DFT results

r²SCAN gives Ba2AuIn3 (space group Cm) a λ$_{ep}$ of 0.798 and a conduction-electron mean free path at room temperature of 2.557 nm. r²SCAN gives MgAu$_2$SrGe (space group Imm2) a λ$_{ep}$ of 0.570 and a conduction-electron mean free path at room temperature of 5.495 nm. r²SCAN gives RuPtCuAl3 (space group Amm2) a λ$_{ep}$ of 0.575 and a conduction-electron mean free path at room temperature of 4.035 nm. r²SCAN predicts that HfTaMo4 (space group Cmmm) has a λ$_{ep}$ of 0.230 and a conduction-electron mean free path at room temperature of 16.30 nm. r²SCAN gives IrTi (space group Cmmm) a λ$_{ep}$ of 0.506 and a conduction-electron mean free path at room temperature of 5.409 nm. GGA-PBEsol predicts that Zn$_2$AgSc (space group Fm$\bar{3}$m) has a λ$_{ep}$ of 0.373 and a conduction-electron mean free path at room temperature of 7.310 nm. r²SCAN gives Al$_2$CuCo (space group Cmme) (remark: doubtful) a λ$_{ep}$ of 0.113 and a conduction-electron mean free path at room temperature of 79.39 nm. GGA-PBEsol gives Cu$_3$Mo (space group Pmm2) a λ$_{ep}$ of 0.624 and a conduction-electron mean free path at room temperature of 3.798 nm. r²SCAN gives PtMo$_2$B$_2$ (space group Immm) a λ$_{ep}$ of 0.510 and a conduction-electron mean free path at room temperature of 4.138 nm. r²SCAN gives NbVMo2 (space group Fm-3m) a λ$_{ep}$ of 0.325 and a conduction-electron mean free path at room temperature of 11.55 nm. GGA-PBEsol gives Ta2Al3 (space group Fdd2) a λ$_{ep}$ of 0.976 and a conduction-electron mean free path at room temperature of 1.837 nm. GGA-PBEsol gives In2NAs (space group P3m1) (+3% biaxial strain in the (10-10) plane) a λ$_{ep}$ of 0.356 and a conduction-electron mean free path at room temperature of 8.285 nm. GGA-PBEsol gives MoGe (space group P213) a λ$_{ep}$ of 0.874 and a conduction-electron mean free path at room temperature of 1.660 nm. GGA-PBEsol predicts that TiNiSi4 (space group P4/mmm) (+0.8% biaxial strain in the (100) plane) has a λ$_{ep}$ of 0.258 and a conduction-electron mean free path at room temperature of 10.84 nm. r²SCAN predicts that Zr6C3N2 (space group C2/m) has a λ$_{ep}$ of 0.362 and a conduction-electron mean free path at room temperature of 7.907 nm. GGA-PBEsol predicts that CaBa (space group Pmmn) (remark: doubtful) has a λ$_{ep}$ of 0.353 and a conduction-electron mean free path at room temperature of 4.234 nm. GGA-PBEsol predicts that AuCuZn2 (space group Pmmn) has a λ$_{ep}$ of 0.377 and a conduction-electron mean free path at room temperature of 14.31 nm. GGA-PBEsol gives rutile-type IrO$_2$ (+1% [100] uniaxial strain) a λ$_{ep}$ of 0.155 and a conduction-electron mean free path at room temperature of 16.31 nm. r²SCAN gives Mo$_2$Nb$_2$CN$_3$ (space group Pm) a λ$_{ep}$ of 0.229 and a conduction-electron mean free path at room temperature of 11.64 nm. r²SCAN predicts that Mo$_5$Ti$_3$ (space group Im$\bar{3}$m) has a λ$_{ep}$ of 1.280 and a conduction-electron mean free path at room temperature of 2.516 nm. r²SCAN predicts that AlHf$_2$Si$_2$ (space group Immm) has a λ$_{ep}$ of 0.408 and a conduction-electron mean free path at room temperature of 7.355 nm. r²SCAN gives Al$_7$Ag (space group P2/m) a λ$_{ep}$ of 0.411 and a conduction-electron mean free path at room temperature of 14.81 nm. GGA-PBEsol predicts that Ni$_2$YB$_2$ (space group C2/c) has a λ$_{ep}$ of 0.478 and a conduction-electron mean free path at room temperature of 4.103 nm. GGA-PBEsol predicts that AuAs (space group Cmcm) has a λ$_{ep}$ of 0.450 and a conduction-electron mean free path at room temperature of 8.481 nm. r²SCAN predicts that VMo (space group Cmmm) has a λ$_{ep}$ of 0.410 and a conduction-electron mean free path at room temperature of 8.505 nm. GGA-PBEsol predicts that TiMoN2 (space group Amm2) (remark: doubtful) has a λ$_{ep}$ of 0.127 and a conduction-electron mean free path at room temperature of 12.48 nm. GGA-PBEsol gives Nb (space group Im$\bar{3}$m) a λ$_{ep}$ of 1.411 and a conduction-electron mean free path at room temperature of 2.696 nm. As measured, Nb (Im-3m) has an electron–phonon coupling constant of 0.97 (empirical, from tunnelling and Tc data). r²SCAN gives CdLaY (space group Cmcm) a λ$_{ep}$ of 0.448 and a conduction-electron mean free path at room temperature of 3.401 nm. GGA-PBEsol predicts that NbZrN$_2$ (space group Pmma) (using the TaNbN$_2$ cell parameters) has a λ$_{ep}$ of 0.341 and a conduction-electron mean free path at room temperature of 7.885 nm. GGA-PBEsol predicts that Al$_5$Cu (space group P$\bar{1}$) has a λ$_{ep}$ of 0.415 and a conduction-electron mean free path at room temperature of 14.41 nm. r²SCAN predicts that TiGe$_2$ (space group Fddd) (using the TiSi$_2$ cell parameters) has a λ$_{ep}$ of 0.251 and a conduction-electron mean free path at room temperature of 14.65 nm. GGA-PBEsol predicts that AlMoSi (space group Fdd2) (using the TaAlSi cell parameters) has a λ$_{ep}$ of 0.405 and a conduction-electron mean free path at room temperature of 3.917 nm.